triclinic KV2Mo2O8(AsO4) (P-1, No. 2) by r2SCAN+rVV10 -> shear modulus 31 GPa, Young's modulus 68 GPa